Simulation summary

La4RuAu (C2/c), (001) surface, 12.2 Å film
functional: HSE
calculated band gap: 0.00 eV